amorphous InGaZnO4 (cooled at 3 K/ps), O atom (bonded to 1 In and 3 Zn; 3.98 Å from the defect) at interstitial H (charge -1; as a hydroxyl; nearest metals Ga at 2.4 Å, Zn at 2.5 Å, Zn at 2.9 Å, Zn at 2.9 Å and Ga at 3.1 Å) by HSE06 on r2SCAN geometries (remark: such values missed their lab check; a learned potential made the glass; metals trap two of the electrons, and in HSE06 such forms are almost never as stable as charge +1) => electric quadrupole coupling constant C_Q of the O-17 nucleus 2.28 MHz